First-principles data

| formula | symmetry | functional | result |
|---|---|---|---|
| Rb2LiBi intermetallic | Cmcm | HSE06 | lattice constant a 11.26 Å; lattice constant b 8.926 Å; lattice constant c 6.628 Å; density 3.857 g/cm³; mean distance to the nearest neighbour 3.272 Å; mean distance from Rb to its 15 nearest neighbours 4.183 Å |
| AcZn2PAs2N2 | Fmm2 | HISS+SOC | computed band gap 0.56 eV |
| ScIrCu6 intermetallic | Fm-3m | PET-MAD-S 1.6 (machine-learned potential) | volume 12.8 Å³ per atom |
| magnesium cadmium mercury telluride Mg3Cd2HgTe6 | P3m1 | LDA | hole mass (harmonic mean over directions) 0.202 m_e |